Computed values

The initial uptake of tetrakis(ethylmethylamido)hafnium after the inhibitor 3-hexyne (100 Pa; a layer with a one-molecule gap in each cell wherever it stays) on adsorbate-free W(110) against non-crystalline Si3N4 with 4.3 NH2 and 4.3 NH per square nanometre (precursor partial pressure 10 Pa) was studied in transition-state theory on rev-vdW-DF2//r2SCAN+rVV10 (no better than guessing on published processes) (remark: this method missed its lab check on sticking probabilities; first steps on ideal surfaces, not a film's selectivity; one patch of a glass that a learned potential made; the slab has a lower form; this approach missed its lab check on selectivity; uptake on W(110) is rough), where its log10 of the uptake rate on W(110) over that on Si3N4 (150 °C) equals -7.2, its log10 of the uptake rate on W(110) over that on Si3N4 (250 °C) equals -6.2 and its log10 of the uptake rate on W(110) over that on Si3N4 (350 °C) equals -5.6.